DFT results

Within optB88-vdW, a neutral interstitial nitrogen atom in SrPd<sub>12</sub> intermetallic in Immm (26-atom cell, Pd-rich) (remark: doubtful: it includes the strain energy of another functional's geometry) is found to have a formation enthalpy of 0.89 eV.
Within HSE06, neutral interstitial gallium in As<sub>7</sub>GaIn<sub>7</sub>Sb in Cm (32-atom cell, from the pure elements) (remark: doubtful: it includes the strain energy of another functional's geometry) is found to have a formation enthalpy of 2.42 eV.
A neutral interstitial hydrogen atom in Hf<sub>4</sub>ZnN<sub>2</sub> (hafnium zinc nitride) in P2<sub>1</sub>/m (28-atom cell, from the pure elements) was studied in PBEsol, where its formation enthalpy equals -0.69 eV.
Within PET-OMAD-S (machine-learned potential), a neutral titanium antisite on the tin site in Ti<sub>2</sub>NbSn intermetallic in P4/mmm (32-atom cell, from the pure elements) is found to have a formation enthalpy of 1.68 eV.
Within N12, a neutral cesium vacancy defect in cesium uranyl chloride (Cs<sub>2</sub>UO<sub>2</sub>Cl<sub>4</sub>) in C2/m (36-atom cell, from the pure elements) (remark: doubtful: it includes the strain energy of another functional's geometry) is found to have a formation enthalpy of 5.16 eV.
Within r²SCAN, a neutral Mg vacancy (20-fold site) in Mg3Ag2Al7 in R-3m (48-atom cell, from the pure elements) (remark: doubtful) is found to have a formation enthalpy of 0.93 eV.
Within mBEEF, a neutral tellurium vacancy defect (site 1 of 12) in BiInSb<sub>6</sub>Te<sub>12</sub> in P1 (40-atom cell, from the pure elements) (remark: doubtful: it includes the strain energy of another functional's geometry) is found to have a formation enthalpy of 1.38 eV.
Within HSE06, a neutral aluminum vacancy defect in AgCuAl<sub>6</sub> intermetallic in Fm-3m (32-atom cell, from the pure elements) (remark: doubtful: it includes the strain energy of another functional's geometry) is found to have a formation enthalpy of 0.31 eV.
A neutral sulfur antisite on the tellurium site in Ga<sub>2</sub>STe<sub>2</sub> in Imm2 (35-atom cell, from the pure elements) was studied in r²SCAN, where its formation enthalpy equals -0.53 eV.
A neutral Ni vacancy (next to 8 Co, 2 Cu and 2 Ni) in Co6Ni3Cu in Amm2 (30-atom cell, from the pure elements) was studied in BEEF-vdW (remark: doubtful: it includes the strain energy of another functional's geometry), where its formation enthalpy equals 1.45 eV.
A neutral interstitial carbon atom in HfVAl<sub>2</sub> intermetallic in P4/mmm (32-atom cell, from the pure elements) was studied in PBEsol, where its formation enthalpy equals -0.25 eV.
A neutral scandium vacancy defect (next to 4 Pt, 5 Sc and 3 Sn) in Sc<sub>2</sub>PtSn intermetallic in P2<sub>1</sub>/m (32-atom cell, from the pure elements) was studied in HSE06 (remark: doubtful: it includes the strain energy of another functional's geometry), where its formation enthalpy equals 2.89 eV.
Within r²SCAN, a neutral interstitial helium atom in Mg<sub>2</sub>N<sub>4</sub>SiTi in Pmn2<sub>1</sub> (32-atom cell, from the pure elements) is found to have a formation enthalpy of 1.38 eV.
A neutral manganese vacancy defect in Mn<sub>2</sub>ZnO<sub>6</sub> (manganese zinc oxide) in P-31m (27-atom cell, from the pure elements) was studied in AM05 (remark: doubtful: it includes the strain energy of another functional's geometry), where its formation enthalpy equals 7.38 eV.
A neutral platinum antisite on the calcium site in CaPt<sub>3</sub>P (calcium platinum phosphide) in Pm (30-atom cell, from the pure elements) was studied in SevenNet-l3i5 (machine-learned potential), where its formation enthalpy equals 3.89 eV.
Within r2SCAN+SOC, a neutral selenium antisite on the sulfur site (site 2 of 4) in S<sub>2</sub>SeTeZn<sub>4</sub> in P3m1 (48-atom cell, from the pure elements) (remark: doubtful: it includes the strain energy of another functional's geometry) is found to have a formation enthalpy of 0.21 eV.
Within PET-OMat-S (machine-learned potential), a neutral platinum vacancy defect (site 1 of 2) in NbPt<sub>3</sub> intermetallic in I4/mmm (36-atom cell, Pt-rich) is found to have a formation enthalpy of 1.47 eV.
Within MACE-MPA-0 (machine-learned potential), a neutral molybdenum vacancy defect (next to 2 C and 1 N) in CMo<sub>2</sub>NRu<sub>2</sub> in Pm (36-atom cell, from the pure elements) is found to have a formation enthalpy of 1.63 eV.
A neutral Ga vacancy (12-fold site) in UFeGa5 in P4/mmm (28-atom cell, from the pure elements) was studied in MACE-MPA-0 (machine-learned potential), where its formation enthalpy equals 1.84 eV.
A neutral copper vacancy defect in MgLa<sub>2</sub>Cu<sub>2</sub> intermetallic in P4/mbm (30-atom cell, from the pure elements) was studied in BEEF-vdW (remark: doubtful: it includes the strain energy of another functional's geometry), where its formation enthalpy equals 0.69 eV.
Within SevenNet-l3i5 (machine-learned potential), a neutral Ta vacancy in TaIr2Ga in P4/mmm (32-atom cell, from the pure elements) is found to have a formation enthalpy of 2.10 eV.
Within HSE06, a neutral magnesium antisite on the zinc site (next to 1 Se and 3 Te) in MgSeTe<sub>3</sub>Zn<sub>3</sub> in Cm (32-atom cell, from the pure elements) (remark: doubtful: it includes the strain energy of another functional's geometry) is found to have a formation enthalpy of -0.84 eV.
A neutral mercury vacancy defect (site 2 of 6) in CdHg<sub>6</sub>Te<sub>7</sub> (cadmium mercury telluride) in P1 (28-atom cell, from the pure elements) was studied in mBEEF (remark: doubtful: it includes the strain energy of another functional's geometry), where its formation enthalpy equals 1.71 eV.
Within PBEsol, a neutral silicon vacancy defect in YPd<sub>2</sub>Si (yttrium palladium silicide) in P6<sub>3</sub>/mmc (32-atom cell, from the pure elements) is found to have a formation enthalpy of 2.67 eV.
A neutral calcium vacancy defect (10-fold site) in Ca<sub>2</sub>Zn<sub>2</sub>As<sub>3</sub> (calcium zinc arsenide) in P-1 (28-atom cell, from the pure elements) was studied in r²SCAN, where its formation enthalpy equals 4.11 eV.
Within N12, a neutral phosphorus vacancy defect (3-fold site) in Ca<sub>2</sub>Ni<sub>3</sub>P<sub>4</sub> (calcium nickel phosphide) in P-4m2 (36-atom cell, from the pure elements) (remark: doubtful: it includes the strain energy of another functional's geometry) is found to have a formation enthalpy of 1.97 eV.
A neutral oxygen vacancy defect (next to 2 Ta) in K<sub>4</sub>Ta<sub>3</sub>NbO<sub>12</sub> (potassium tantalum niobium oxide) in Im-3m (40-atom cell, from the pure elements) was studied in LDA (remark: doubtful: it includes the strain energy of another functional's geometry), where its formation enthalpy equals 6.26 eV.
Within r²SCAN, a neutral sulfur vacancy defect (next to 3 Cr and 1 In) in AuInCr<sub>4</sub>S<sub>8</sub> (gold indium chromium sulfide) in F-43m (28-atom cell, from the pure elements) is found to have a formation enthalpy of 2.76 eV.
Within PET-MAD-S 1.6 (machine-learned potential), a neutral magnesium vacancy defect (8-fold site) in Sr<sub>2</sub>Mg<sub>6</sub>Zn<sub>3</sub> intermetallic in P31m (33-atom cell, from the pure elements) is found to have a formation enthalpy of 0.71 eV.
Within PBEsol, a neutral titanium vacancy defect (14-fold site) in Ti<sub>2</sub>Ru intermetallic in P4/mmm (24-atom cell, Ti-rich) is found to have a formation enthalpy of 2.62 eV.
Within PBEsol, a neutral vanadium antisite on the germanium site in V<sub>6</sub>IrGe (vanadium iridium germanide) in Pm-3 (32-atom cell, from the pure elements) is found to have a formation enthalpy of 1.00 eV.
Within mBEEF, a neutral Co vacancy in HfCoNi4 in F-43m (24-atom cell, from the pure elements) (remark: doubtful: it includes the strain energy of another functional's geometry) is found to have a formation enthalpy of 1.78 eV.